DFT results

triclinic Ge₄S₃Se (P-1), germanium-site neodymium, site 2i at 0.38 0.25 0.88, in the growth that favours it most by r2SCAN+rVV10 with HSE06 band edges (remark: further charges may be stable) → defect formation enthalpy with the Fermi energy at midgap 1.18 eV
Ca2MoO4 (Pbca), (010) surface, ending in O over Ca by r2SCAN+U → E − E_VBM of occupied surface states 0.21 eV, average surface stress (fxx + fyy)/2 (positive in tension) -0.7 N/m
monoclinic Mn₂NbP₁₂ (10-1) surface (C2/c), terminated by P over 3 P, from the bulk band edges by r2SCAN meta-GGA → EA 5.07 eV
Ho2O2S (P-3m1), (01-11) surface, ending in O over Ho, from the bulk band edges by r2SCAN meta-GGA (remark: 4f levels left out) → EA 2.28 eV
hexagonal MoSSe (P-6m2), sulfur on the molybdenum site, site 1d at 1/3 2/3 0.5 by r2SCAN+rVV10 with HSE06 band edges → zero-phonon energy for electron capture at a centre of charge +1 0.70 eV, relaxation energy for electron capture in charge state +1 0.07 eV, emission peak energy for radiative electron capture in charge state +1 0.63 eV, FWHM at 300 K of the luminescence from electron capture by a centre of charge +1 0.14 eV
cubic double perovskite AlO₆Sr₂Ta (311) surface, terminated by a half-occupied layer of Ta over SrO₃, from the bulk band edges by HSE06 hybrid DFT → EA 1.36 eV
tetradymite-type Sb2Te2Se (R-3m), V on Sb's site by r2SCAN+rVV10 with HSE06 band edges → acceptor ionization energy (0/1-) 0.07 eV, acceptor level (0/1-) below Ec 0.28 eV
monoclinic Cu₃PSSe₃ (Cm), hydrogen interstitial defect by r2SCAN with HSE06 band edges → zero-phonon line (ZPL) for hole capture at q = 0 0.90 eV, E_rel (h⁺ capture at q = 0) 0.27 eV, ⟨ħω⟩ (h⁺ capture, initial q = 0) 24 meV, Huang–Rhys factor S (lower bound, hole capture, q = 0) 11.1, crossing-point barrier for nonradiative multiphonon hole capture by the center in charge state 0 0.36 eV, peak photon energy emitted if hole capture by the 0 charge state is radiative 0.63 eV
orthorhombic FK₂O₃P (101) surface (Pnma), terminated by 2 O over K, from the bulk band edges by r2SCAN meta-GGA → ionization potential (IP) 5.89 eV
CuAl2-type FeGe₂, neutral germanium monovacancy, Ge-rich by r2SCAN meta-GGA → formation energy of the unrelaxed defect 1.55 eV, change in total magnetization 0.0 μ_B
monoclinic Bi₂In₄S₉ (101) surface (P2₁/m), terminated by Bi over S, from the bulk band edges by HSE06 hybrid DFT → EA 3.19 eV
orthorhombic Bi₂O₉SrTa₂ (Cmc2₁) by r2SCAN+rVV10 → calculated direct band gap 2.71 eV, calculated fundamental gap including spin–orbit effects 2.40 eV [expt.: band gap 3.94 eV (photoconductivity)]